r2SCAN meta-GGA predicts that EuCoO3 (Pnma) has a computed band gap of 0.0 eV.